First-principles data

tetragonal Mn-Al compound MnAl in P4/mmm | PBEsol | electronic density of states near the Fermi level (within about 0.2 eV) 0.545 states/eV per atom | mean Fermi speed 4.657 10⁵ m/s | electron spin polarization in an energy window around EF -40.43 % | largest on-site spin moment 2.198 μ_B | unscreened plasma energy averaged over polarisation directions 5.466 eV | Drude plasma frequency for light polarized in the basal plane 4.808 eV; vs experiment: MnAl (τ, P4/mmm): ordered moment 1.94 μB (for Mn)
orthorhombic ordered Sn0.25Si0.75 in Pmma, constrained to the GeSi3 lattice | PBEsol | electronic density of states near the Fermi level (within about 0.2 eV) 0.125 states/eV per atom
3R-NbS2 in R3m | PBE+D3(BJ) | electronic density of states near the Fermi level (within about 0.2 eV) 0.861 states/eV per atom | mean Fermi speed 2.495 10⁵ m/s
trigonal SbBP2 in P3m1 | LDA | electronic density of states near the Fermi level (within about 0.2 eV) 0.365 states/eV per atom | mean Fermi speed 7.449 10⁵ m/s